Calculated properties

Calculations on the reaction Mo(NtBu)2(NMe2)* + H2 → MoH(NtBu)2* + HNMe2 on methylated amorphous SiO2 (a model of SiOCH), with 2.8 Si-CH3 and 1.4 OH per nm², carrying the product of O-H* + Mo(NtBu)2(NMe2)2 → O-Mo(NtBu)2(NMe2)* + HNMe2 (10 Pa gas pressure, 1.45 nm² cell) with transition-state theory on HSE06-D3(BJ)//r2SCAN+rVV10 (remark: not checked against measurements; one patch of a glass that a learned potential made; the reference surface relaxed to a lower form; the slab may have a lower form) yield a log10 of net reaction events per site per second at 150 °C, disregarding competing reactions of -12.9, a log10 of net reaction events per site per second at 250 °C, disregarding competing reactions of -9.9, a log10 of net reaction events per site per second at 350 °C, disregarding competing reactions of -7.9 and a log10 of net reaction events per site per second at 450 °C, disregarding competing reactions of -6.5.